Calculated properties

At the r²SCAN level, ZrMn6Sn6 (space group P6/mmm) shows a max. phonon frequency of 270 cm-1, a ⟨ω_ph⟩ of 140 cm-1, a Debye temperature from the mean phonon frequency of 269 K, a largest phonon band gap of 0 cm-1, a vibrational zero-point energy of 26.1 meV atom⁻¹ and a specific heat at constant volume at 298 K of 0.274 J g⁻¹ K⁻¹. According to r²SCAN, double perovskite Ba2ErRuO6 has a max. phonon frequency of 776 cm-1, a ⟨ω_ph⟩ of 292 cm-1, a Debye temperature from the mean phonon frequency of 560 K, a largest phonon band gap of 105 cm-1, a vibrational zero-point energy of 54.3 meV atom⁻¹ and a specific heat at constant volume at 298 K of 0.321 J g⁻¹ K⁻¹.